crystal	space group	functional	remark	result
tetragonal LaAu₂ZnAl	No. 119	DFT-PBEsol	-	average DOS within approximately ±0.2 eV of the Fermi level 0.662 states/eV per atom; Drude ħω_p (rms average over x, y and z) 5.527 eV; intraband plasma energy for polarisation parallel to the basal plane 5.914 eV; Drude plasma frequency for light polarized along c 4.656 eV; ρ0λ averaged over transport directions 10.14 10⁻¹⁶ Ω m²; bulk resistivity × MFP, basal plane 8.669 10⁻¹⁶ Ω m²
tetragonal MgAl₂GeN₄	No. 121	DFT-PBEsol	without LO-TO splitting	highest phonon wavenumber at q = 0 (without LO–TO splitting) 717 cm^-1
hexagonal ScInO₂	No. 194	MACE-MPA-0 (machine-learned potential)	-	heat of formation -2.46 eV per atom
orthorhombic Ti₃Mn	No. 71	DFT-PBEsol	without LO-TO splitting	highest phonon wavenumber at q = 0 (without LO–TO splitting) 271 cm^-1